Simulation summary

At the r²SCAN, of the electrons alone, at long wavelengths level, CdAuSeCl (C2/m) shows a double refraction of 0.182 and an index of refraction of 2.484.

At the r²SCAN level, SrCuSn2 (Cmcm) shows a fraction of incident solar radiation absorbed by a flat surface of 45 %, a −Re(ε)/Im(ε) at a wavelength of 633 nm of 0.00, a R at 633 nm of 49 % and a T_vis (daylight, 10 nm thick film) of 29 %.

According to isotropic Eliashberg theory in PBEsol, SrPtN (P42/mmc) has a superconducting critical temperature Tc from the isotropic Eliashberg equations of 0.0 K.

According to r²SCAN, of the electrons alone, at long wavelengths, BaSnS2 (P21/c) has an index of refraction of 2.506 and a double refraction of 0.112.